wolframite-type magnesium tungstate, Mg antisite on the W site; r²SCAN with HSE06 band edges; ε(0/−) − Ev: 1.64 eV; Ec − ε(0/−): 3.21 eV; ε(−/2−) − Ev: 1.94 eV; Ec − ε(−/2−): 2.90 eV; ε(2−/3−) − Ev: 3.29 eV; Ec − ε(2−/3−): 1.56 eV